MgV4O10 (P-1) | harmonic phonons (r²SCAN+U, with PBEsol+U's Born charges) | lowest q = 0 optical phonon wavenumber at the r2SCAN+U level (negative for an unstable mode): 64 cm^-1 | highest Γ-point phonon frequency without LO-TO splitting (r2SCAN+U): 1010 cm^-1 | wavenumber of the softest cell-doubling mode from r²SCAN+U (negative when imaginary): 23 cm^-1 | frequency of the most unstable phonon mode from r²SCAN+U (negative, or 0 if all modes are stable): 0 cm^-1 | maximum phonon frequency ω_max calculated with r²SCAN+U: 1060 cm^-1 | average phonon frequency (r2SCAN+U): 408 cm^-1